Calculated properties

Q: What does r²SCAN give for a complex of a substitutional vanadium impurity at the silicon site and a silicon vacancy defect in 4H-silicon carbide (hk configuration on Si sites, total magnetic moment 1 μ_B for q = -2 and 0 μ_B for q = -3) (remark: the spin is unsure; may be a broken-symmetry spin state; such values missed their lab check)?
A: The relaxation energy (charge -2, from the geometry of charge -3) is 0.32 eV, the Huang Rhys factor (charge -2, from the geometry of charge -3) is 6.1, the effective phonon energy (charge -2, along the -2/-3 configuration coordinate) is 43 meV, the relaxation energy (charge -3, from the geometry of charge -2) is 0.26 eV, the Huang Rhys factor (charge -3, from the geometry of charge -2) is 4.8 and the effective phonon energy (charge -3, along the -2/-3 configuration coordinate) is 41 meV.

Task: estimate the HSE result for a substitutional sodium impurity at the gallium site in cubic gallium arsenide (charge -1, spin 1/2, about C3v symmetry, nucleus: Ga with 4 As at 2.44 to 2.46 Å, 2.44 Å from the atom with the most spin, mean of 3 alike) (remark: the isotropic part lacks core polarization).
Answer: principal ⁶⁹Ga hyperfine value (smallest in size) -52.7 MHz, principal ⁶⁹Ga hyperfine value (middle in size) -53.5 MHz and principal ⁶⁹Ga hyperfine value (largest in size) -59.5 MHz

Q: What does HSE give for a substitutional nitrogen impurity at the oxygen site in monoclinic zirconia in P2$_{1}$/c (at the O site with 3 Zr neighbors (average distance 2.09 Å), spin moment 0 μB in the +5 charge state and 1 μB in the +4 charge state) (remark: it has rearranged away from the named sites; the host also self-traps holes; such energies were too low in their lab check)?
A: The vertical photoionization energy (hole release from charge +5) is 2.30 eV.

Q: What does r²SCAN give for pentatitanium trisilicide in P6$_{3}$/mcm (Mn$_{5}$Si$_{3}$ prototype, [0001] tensile loading, all other stresses zero) (remark: run without spin, though a magnetic state lies lower at the highest stress; past the first instability in r2SCAN)?
A: The stiffness of the softest long-wavelength acoustic wave (at 10% tensile strain) is -5.2 GPa and the stiffness of the softest long-wavelength acoustic wave (at 17.5% tensile strain) is 16.6 GPa.

Task: estimate the ωB97M-V/SMD//B3LYP-D4 with 12 explicit outer waters result for the equilibrium [SnCl$_{2}$(H$_{2}$O)](aq) + Cl⁻(aq) ⇌ [SnCl$_{3}$]⁻(aq) + H$_{2}$O (remark: this method missed its lab check; the method's mean absolute error on like measurements is 2.5 log units).
Answer: log10 of the binding constant at 25 °C -0.5 and standard Gibbs energy of reaction at 25 °C 3.1 kJ/mol

Q: What does r²SCAN give for interstitial O in amorphous In-Ga-Zn oxide (In:Ga:Zn = 3:1:1) (at a site where it rests at charge 0 as a peroxide ion, with O bonded to In at 2.26 Å, In at 2.29 Å, In at 2.31 Å, and O bonded to In at 2.27 Å, In at 2.28 Å) (remark: a learned potential made the glass; not checked against measurements, and a related check on crystals missed; a single hole may be bound too weakly; one site in one model; includes a lasting rearrangement of the glass)?
A: The transition level below conduction band (-1/-2) is 0.22 eV and the transition level above valence band (-1/-2) is 0.73 eV.

Q: What does rev-vdW-DF2 give for the reaction Ru(Me-amd)2(CO)2* → Ru(Me-amd)(CO)2* + Me-amd* on Ru(10-15) precovered with 5.9 O per nm² (1.69 nm² cell, Me-amd: N,N'-dimethylacetamidinate) (remark: the layer rearranges into a higher form than its reference, and a lower one may exist; the search may have missed a lower arrangement of the layer)?
A: The Ru-N distance in the transition state (breaking bond) is 2.55 Å, the magnitude of the transition state's imaginary frequency (rigid slab) is 60 cm-1, the net Bader charge on the adsorbate in the transition state is -0.48 e and the zero-point correction to the forward barrier is -0.01 eV.

Q: What does r²SCAN give for Sc on Hf's site next to Y on Hf's site in monoclinic HfO2 in P21/c (charge 0) (remark: such values missed their lab check, which had only other elements)?
A: The initial-state Hf 4f binding-energy shift from the perfect crystal (one atom 3.9 Å from the defect's centre) is -0.09 eV and the initial-state Hf 4f binding-energy shift from the perfect crystal (one atom 4.4 Å from the defect's centre) is -0.14 eV.